crystal	space group	case	functional	result
Mn3Co3S8	R-3m	(0001) biaxial strain, ε = +1.2%	DFT-PBE	density of states within about 0.4 eV of the Fermi level 0.590 states/eV per atom; spin polarisation near the Fermi level 20.34 %; largest spin moment on one atom 2.950 μB; energy relative to the unstrained cell 1.750 meV/atom; mean in-plane stress, positive in tension 1.601 GPa
Ta3NbTi2C6	C2	-	optB88-vdW	density of states within about 0.4 eV of the Fermi level 0.320 states/eV per atom